Simulation summary

We ran r²SCAN on P on Ge's site with added H near the interface of pseudomorphic Si0.5Ge0.5 on Si(001) (3.5 Å into the Si0.5Ge0.5 from interface 1) (remark: one site in one model; shallow levels aren't counted; the passivant doesn't stay bonded at the defect) and found that its stable charge from the valence band maximum to the conduction band minimum of Si0.5Ge0.5 is 0.00 e.

We ran HISS on a Si dangling bond (backed by one Ge, one O and one Si) with added OH near the interface of SiO2 on Si0.5Ge0.5(001) strained to Si (in the Si0.5Ge0.5, 0.7 Å away from interface 2) (remark: one site in one model; shallow levels aren't counted; a lower structure may be missing) and found that its stable charge from the valence band maximum to the conduction band minimum of Si0.5Ge0.5 is 0.00 e.